Calculated properties

gallium zinc oxide (amorphous, 1 Ga per 2 Zn), Zn atom (neighbours O at 1.92, 1.97, 1.99 and 2.14 Å; nearest metal Ga at 3.00 Å; 4.4 Å from the defect) at an O vacancy (charge +1; the missing O was bonded to 4 Zn; nearest metals Zn at 1.7 Å, Zn at 1.7 Å, Zn at 2.2 Å, Zn at 3.2 Å and Zn at 3.3 Å) | HSE06 on r2SCAN geometries (remark: a learned potential made the glass; the structure isn't a minimum in HSE06; this form is never the stable one in HSE06) | net s spin on the atom (in its PAW sphere) 0.002 electrons | net p spin on the atom (in its PAW sphere) 0.003 electrons | net d spin on the atom (in its PAW sphere) 0.002 electrons
amorphous Al2O3 with 7.2 OH per nm², reaction C6H4N3* + H* → benzotriazole at a full inhibitor layer of benzotriazole (bound by benzotriazole + OH* → C6H4N3* + H2O; 3.6 per nm²), 1.11 nm² cell | optB88-vdW//r2SCAN+rVV10 (remark: r2SCAN+rVV10 missed its lab check on layers' densities and losses; one patch of a glass that a learned potential made; other bonds change too; the slab has a lower form) | activation barrier 0.10 eV | largest barrier from a minimum on the path itself 0.12 eV | reaction energy (to the adsorbed products) -0.18 eV | reaction energy (to the separated products) 1.57 eV | desorption energy of the gaseous product 1.75 eV